First-principles data

formula & case & theory & remark & result \\
\hline
NH$_3$-promoted aqueous hydrolysis of SiF$_3$-H at the Si-H bond & 3 further explicit waters, etchant at 1 mol/L, associative path & ωB97M-V/C-PCM//B3LYP-D4 & this method missed its lab check; no saddle was found, so a constrained structure stands in for it; in ωB97M-V/SMD it lies below a neighboring minimum, so is no barrier from that side & ΔG‡(TS1) relative to separated reactants (Si–O formation + 2 H transfers, 25 °C) 35.5 kJ mol⁻¹ \\
the aqueous cleavage of the Si-N bond of SiF3-NHSiF3 (a cluster model of silicon nitride) by HF with H3O⁺ & 3 further explicit waters, etchant at 1 mol/L, its parts already together, associative path & PBE0-D3(BJ)/SMD//B3LYP-D4 & this method missed its lab check; in ωB97M-V/SMD it lies below a neighboring minimum, so is no barrier from that side & G$_{rel}$ of the Si–F bond-forming, H-transfer transition state TS1 (25 °C, zero at separated reactants) 30.4 kJ mol⁻¹ \\
the aqueous cleavage of the Si-C bond of SiF3-CH2CH2SiH3 (a cluster model of SiC or SiCO) by acid hydrolysis with H3O⁺ & 3 further explicit waters, etchant at 1 mol/L, associative path & r2SCAN-D4/SMD//B3LYP-D4 & this method missed its lab check; in ωB97M-V/SMD it lies below a neighboring minimum, so is no barrier from that side; probably too high, as the hydronium must stay beside the bond & Gibbs free energy of the first transition state (Si-O bond formation) relative to the separated reactants at 25 °C 61.7 kJ mol⁻¹ \\
Si-Si scission by F⁻(aq) (Si model cluster: SiH(SiH$_3$)$_2$-SiH$_3$) & 6 further explicit waters, etchant at 1 mol/L, direct path with no adduct & LC-ωPBE-D3(BJ)/SMD//B3LYP-D4 & this method missed its lab check; no saddle was found, so a constrained structure stands in for it & ΔG(TS1) vs. separated reactants (Si-F forms, Si-Si breaks, 25 °C) 133.3 kJ mol⁻¹ \\
H$_3$PO$_4$-assisted Si(NH$_2$)F$_2$-N(SiH$_3$)$_2$ + H2O reaction (aqueous Si–N cleavage, silicon nitride cluster model) & 3 further explicit waters, etchant at 1 mol/L, associative path & ωB97M-V/C-PCM//B3LYP-D4 & this method missed its lab check & Gibbs free energy of the first transition state (Si-O bond formation) relative to the separated reactants at 25 °C 36.5 kJ mol⁻¹ \\
the aqueous cleavage of the Si-C bond of SiF3-CH=CH2 (a cluster model of a low-k film, as made or after a plasma) by acid hydrolysis with H3O⁺ & 3 further explicit waters, etchant at 1 mol/L, associative path & PBE0-D3(BJ)/SMD//B3LYP-D4 & this method missed its lab check; no saddle was found, so a constrained structure stands in for it; in ωB97M-V/SMD it lies below a neighboring minimum, so is no barrier from that side; probably too high, as the hydronium must stay beside the bond & Gibbs free energy of the first transition state (Si-O bond formation) relative to the separated reactants at 25 °C 52.8 kJ mol⁻¹ \\
wet-chemical Ge-Si bond oxidation in SiGe (GeH(SiH$_3$)$_2$-SiH$_3$ cluster) by aqueous H$_2$O$_2$ containing HF & 3 further explicit waters, etchant at 1 mol/L, its parts already together, multistep oxidation & PBE0-D3(BJ)/SMD//B3LYP-D4 & this method missed its lab check; no saddle was found, so a constrained structure stands in for it & G$_{rel}$ of the Si–O bond-forming, H-transfer transition state TS1 (25 °C, zero at separated reactants) 109.4 kJ mol⁻¹ \\
aqueous-phase rupture of the Ge–N linkage in GeF$_3$-NH$_2$, a molecular model of surface-oxidised germanium nitride, by water alone & 3 further explicit waters, in pure water, associative path & PBE0-D3(BJ)/SMD//B3LYP-D4 & this method missed its lab check; no saddle was found, so a constrained structure stands in for it & Gibbs free energy of the first transition state (Ge-O bond formation) relative to the separated reactants at 25 °C 25.4 kJ mol⁻¹ \\
wet-etch reaction in which liquid water breaks the Si-Si bond of silicon modeled as a SiH(SiH$_3$)$_2$-SiH$_3$ cluster & 6 further explicit waters, in pure water, associative path & ωB97M-V/C-PCM//B3LYP-D4 & this method missed its lab check; in ωB97M-V/SMD it lies below a neighboring minimum, so is no barrier from that side & ΔG‡(TS1) relative to separated reactants (Si–O formation + 2 H transfers, 25 °C) 117.8 kJ mol⁻¹ \\
SiH$_2$(GeH$_3$)-H + CH3CO3H + HF in water, oxidation at the Si-H bond (cluster model of SiGe) & 3 further explicit waters, etchant at 1 mol/L, its parts already together, multistep oxidation & PBE0-D3(BJ)/SMD//B3LYP-D4 & this method missed its lab check; no saddle was found, so a constrained structure stands in for it; in ωB97M-V/SMD it lies below a neighboring minimum, so is no barrier from that side & G$_{rel}$ of the Si–O bond-forming, H-transfer transition state TS1 (25 °C, zero at separated reactants) 94.7 kJ mol⁻¹ \\
the aqueous cleavage of the Si-H bond of SiH(SiH3)(OH)-H (a cluster model of silicon) by HF & 3 further explicit waters, etchant at 1 mol/L, associative path & ωB97M-V/SMD//B3LYP-D4 & this method missed its lab check; in ωB97M-V/SMD it lies below a neighboring minimum, so is no barrier from that side & ΔG‡(TS1) relative to separated reactants (Si–F formation + 2 H transfers, 25 °C) 55.0 kJ mol⁻¹ \\
aqueous-phase reaction of NH$_2$O⁻ with GeH(GeH$_3$)(OH)-GeH$_3$ (Ge cluster model) that breaks the Ge-Ge bond & 3 further explicit waters, etchant at 1 mol/L, associative path & ωB97M-V/SMD//B3LYP-D4 & this method missed its lab check; no saddle was found, so a constrained structure stands in for it & Gibbs free energy of the first transition state (Ge-O bond formation) relative to the separated reactants at 25 °C 22.6 kJ mol⁻¹ \\
aqueous cleavage of the Si-Si bond of SiH$_3$-SiH$_3$ (a cluster model of silicon) by water & 4 further explicit waters, in pure water, associative path & LC-ωPBE-D3(BJ)/SMD//B3LYP-D4 & this method missed its lab check; in ωB97M-V/SMD it lies below a neighboring minimum, so is no barrier from that side & ΔG‡(TS1) relative to separated reactants (Si–O formation + 2 H transfers, 25 °C) 114.1 kJ mol⁻¹ \\
the aqueous cleavage of the Zr-O bond of Zr(OH)3-OZr(OH)3 (a cluster model of ZrO2) by H3PO4 & no further explicit waters, etchant at 1 mol/L, a path on which the metal first binds the new group & PBE0-D3(BJ)/SMD//B3LYP-D4 & this method missed its lab check; in ωB97M-V/SMD it lies below a neighboring minimum, so is no barrier from that side; includes the metal's uptake of water; the metal may hold too few waters; forms with a further bridge, which can be much lower, were left out & Gibbs free energy of the first transition state (Zr-O bond formation) relative to the separated reactants at 25 °C -32.6 kJ mol⁻¹; ΔG of TS2 vs. separated reactants (H transfer, 25 °C) -34.1 kJ mol⁻¹ \\
HF-mediated Si–O bond scission in the SiGe model cluster SiH$_2$(GeH$_3$)-OH in water & 3 further explicit waters, etchant at 1 mol/L, associative path & PBE0-D3(BJ)/SMD//B3LYP-D4 & this method missed its lab check; in ωB97M-V/SMD it lies below a neighboring minimum, so is no barrier from that side & ΔG‡(TS1) relative to separated reactants (Si–F formation + 2 H transfers, 25 °C) 54.2 kJ mol⁻¹; Gibbs free energy of TS2 (2 H transfers) relative to the separated reactants at 25 °C 49.3 kJ mol⁻¹ \\
rupture of the Si-N bond between SiF$_2$ and NH in ring SiF$_2$NH(SiH$_2$NH) (cluster model of silicon nitride) by HF with H$_3$O⁺ in water & 3 further explicit waters, etchant at 1 mol/L, its parts already together, associative path & ωB97M-V/SMD//B3LYP-D4 & this method missed its lab check; in ωB97M-V/SMD it lies below a neighboring minimum, so is no barrier from that side & G$_{rel}$ of the Si–F bond-forming, H-transfer transition state TS1 (25 °C, zero at separated reactants) 25.0 kJ mol⁻¹ \\